crystal; space group; functional; result
tetragonal AgAu2GeTe4; I-42m; r2SCAN+rVV10; "silver electric field gradient (V_zz) 3.50 ×10²¹ V/m²; electric field gradient asymmetry η at the silver nucleus 0.00; germanium electric field gradient (V_zz) 0.22 ×10²¹ V/m²; electric field gradient asymmetry η at the germanium nucleus 0.00; magnitude of C_Q(Ge) 1.03 MHz; highest nuclear quadrupole resonance frequency of germanium 0.172 MHz"
tetragonal FeCoIr2Be2Si2; P-4m2; r2SCAN meta-GGA; "iron electric field gradient (V_zz) -0.07 ×10²¹ V/m²; electric field gradient asymmetry η at the iron nucleus 0.00; cobalt electric field gradient (V_zz) 0.52 ×10²¹ V/m²; electric field gradient asymmetry η at the cobalt nucleus 0.00; magnitude of C_Q(Co) 5.25 MHz; highest nuclear quadrupole resonance frequency of cobalt 1.12 MHz"